DFT results

1. CaPtSi in P213: HSE06 calculated E_gap 0.00 eV